Simulation summary

According to DD-r2SCAN, Ge on Al's site next to a vacancy of Al in alpha-Al2O3 (R-3c) (in its lowest form at each charge) (remark: the spin is unsure; not checked against measurements) has a (0/−) CTL above the VBM of 2.44 eV, a pressure derivative of the (0/-1) level position above the valence-band maximum of 0 meV/GPa and a d(E_C − E_T)/dp, 0/-1 level of 50 meV/GPa.
According to DD-r2SCAN, the In–Nb complex (In(Hf)–Nb(Hf)) in monoclinic HfO2 (most stable geometry for each charge state) (remark: not checked against measurements) has a (+/0) CTL above the VBM of 0.89 eV, a pressure derivative of the (+1/0) level position above the valence-band maximum of 0 meV/GPa and a d(E_C − E_T)/dp, +1/0 level of 8 meV/GPa.